Computed values

Crystal  Symmetry  System  Method  Remark  Result
UCoAs2  P4/nmm  La substituting for U, 1 in 8  hybrid DFT (HSE06)  -  electronic DOS in a window of about ±0.4 eV centered on the Fermi energy 0.359 states/eV per atom; spin polarization P close to the Fermi level -11.83 %; total magnetization of the cell 21.52 μB; largest atomic spin magnetic moment 1.798 μB
InFeF3  Pm-3m  Hg substituting for In, 1 in 8  DFT (r2SCAN)  -  spin polarization P close to the Fermi level -100 %; total magnetization of the cell 33 μB; largest atomic spin magnetic moment 3.712 μB
Ag<sub>2</sub>Bi<sub>2</sub>O<sub>2</sub>SSe  P4mm  substitutional phosphorus impurity at the selenium site, substituted fraction x = 1/4  r2SCAN+rVV10  -  total magnetization of the cell 1 μB; largest atomic spin magnetic moment 0.323 μB
AuCa<sub>3</sub>Pd<sub>2</sub>  -  thin (110)-oriented layer, about 7 Å thick, with copper in place of the outermost gold  hybrid DFT (HSE06)  -  calculated electronic band gap 0.00 eV
IrNi<sub>4</sub>Sc<sub>5</sub>  P4/mmm  -  r2SCAN+rVV10  -  electronic DOS in a window of about ±0.2 eV centered on the Fermi energy 0.569 states/eV per atom
Pd<sub>2</sub>Se<sub>6</sub>Te  P-31m  -  DFT (PBEsol)  doubtful: it relaxed to a cell whose proportions differ from the given one's by over 8%  heat of formation -0.22 eV per atom
Ru<sub>3</sub>Ti<sub>2</sub>Y (110) surface  P4/mmm  thickness t = 8.8 Å  DFT (r2SCAN)  -  electron work function 4.00 eV
Br<sub>6</sub>CrMgRb (11-20) surface  P312  thickness t = 10.0 Å  DFT (PBEsol)  -  largest atomic spin magnetic moment 2.860 μB
Ga<sub>5</sub>PtSc<sub>3</sub> (10-10) surface  P-62m  thickness t = 11.4 Å  HSEsol  -  electronic DOS in a window of about ±0.2 eV centered on the Fermi energy 0.401 states/eV per atom
In<sub>5</sub>Ti<sub>2</sub>  P4/mbm  substitutional zirconium impurity at the titanium site, substituted fraction x = 1/8  BLYP  -  electronic DOS in a window of about ±0.4 eV centered on the Fermi energy 0.680 states/eV per atom
AgBiIn (100) surface  Immm  thickness t = 8.3 Å  hybrid DFT (HSE06)  doubtful: it includes the strain energy of another functional's geometry  surface energy per unit area 0.54 J m⁻²
Hf3VC2As2  P3m1  -  PBEsol+DMFT  -  maximum dynamically screened moment of a d shell in the paramagnetic state 0.250 μB; maximum short-time (τ = 0) d-shell moment 1.842 μB
Ag<sub>3</sub>Ga<sub>2</sub>Sr  P-1  neutral interstitial carbon atom, 24-site supercell  vdW-DF-cx  -  electronic DOS in a window of about ±0.4 eV centered on the Fermi energy 0.414 states/eV per atom
Co<sub>2</sub>Fe<sub>2</sub>NbZr  Imm2  -  DFT (r2SCAN)  doubtful: it includes the strain energy of another functional's geometry  mixing enthalpy with respect to F-43m ZrNbCo<sub>4</sub> and F-43m ZrNbFe<sub>4</sub> -2.252 meV per atom
IrSrZn<sub>2</sub>  R-3m  -  SevenNet-0 (machine-learned potential)  -  volume 21.0 Å^3/atom
GeNi<sub>3</sub>Ta<sub>2</sub> (10-10) surface  P6<sub>3</sub>/mmc  thickness t = 8.4 Å  DFT (PBEsol)  -  surface energy per unit area 2.83 J m⁻²
AgLa<sub>3</sub>Pd<sub>2</sub> (11-20) surface  R-3c  thickness t = 11.5 Å  hybrid DFT (HSE06)  -  calculated electronic band gap 0.00 eV
C<sub>8</sub>NbSi<sub>7</sub>  P-4m2  neutral niobium-site vacancy, 64-atom cell, μ<sub>i</sub> = μ<sub>i</sub>(pure element)  DFT (PBEsol)  -  defect formation enthalpy ΔH<sub>f</sub> 3.02 eV
AgPd<sub>3</sub>Te (010) surface  P2<sub>1</sub>/m  thickness t = 9.4 Å  DFT (PBEsol)  -  electron work function 4.75 eV
Sr3Ga2As4  C2/m  Cd substituting for Ga, 1 in 6  DFT (r2SCAN)  -  unit cell dimension b 4.185 Å; lattice constant c 9.897 Å; average distance from the impurity site to the 4 nearest atoms 2.734 Å
F<sub>6</sub>OsRb<sub>2</sub>  P-3m1  neutral rubidium-site vacancy, 27-site supercell  M06-SX  doubtful: the cell's symmetry or starting geometry may have kept it from a lower structure  largest atomic spin magnetic moment 1.974 μB
Sc4RhAu2Ag  R-3m  (10-10) surface, 5.4 Å film  hybrid DFT (HSE06)  -  electron work function 3.40 eV
Al<sub>3</sub>Ca<sub>2</sub>Pd (10-10) surface  P6<sub>3</sub>/mmc  thickness t = 14.5 Å  HSE03  -  calculated electronic band gap 0.00 eV
Ge<sub>5</sub>NSi<sub>2</sub>Sn<sub>4</sub>  Cm  near configuration  DFT (r2SCAN)  -  electronic DOS in a window of about ±0.4 eV centered on the Fermi energy 0.137 states/eV per atom
Cu<sub>4</sub>Ge<sub>3</sub>SnSr<sub>2</sub>  P-4m2  neutral tin-site vacancy, 40-atom cell, μ<sub>i</sub> = μ<sub>i</sub>(pure element)  PET-OMat-S (machine-learned potential)  -  defect formation enthalpy ΔH<sub>f</sub> 1.26 eV
CoFe<sub>3</sub>Mn<sub>3</sub>Pt  P4mm  -  DFT (PBEsol)  doubtful  net magnetic moment μ 0.69 μB/atom
CoFeNi<sub>3</sub> (110) surface  I4mm  thickness t = 3.5 Å  DFT (r2SCAN)  -  mean nearest-neighbor separation 2.363 Å; slab thickness between the outermost nuclei 2.018 Å; smallest interatomic separation 2.305 Å
Cs4PdPtTe4  C2/m  -  hybrid DFT (HSE06)  -  heat of formation -0.99 eV per atom
Mn<sub>2</sub>O<sub>6</sub>SnZn  R3  -  HISS  -  calculated electronic gap between occupied and empty levels 1.662 eV; largest atomic spin magnetic moment 4.279 μB
BiMg<sub>14</sub>Nb  P-6m2  neutral magnesium-site vacancy (next to 12 Mg), 48-atom cell, μ<sub>i</sub> = μ<sub>i</sub>(pure element)  hybrid DFT (HSE06)  doubtful: it includes the strain energy of another functional's geometry  defect formation enthalpy ΔH<sub>f</sub> 0.49 eV
CuAl2-type FeGe<sub>2</sub>  -  substitutional indium impurity at the germanium site, substituted fraction x = 1/16  DFT (PBEsol)  -  electronic DOS in a window of about ±0.4 eV centered on the Fermi energy 0.549 states/eV per atom; spin polarization P close to the Fermi level -30.00 %; largest atomic spin magnetic moment 1.243 μB
Ga<sub>2</sub>InSn  P4/nmm  -  DFT (r2SCAN)  -  heat of formation 0.17 eV per atom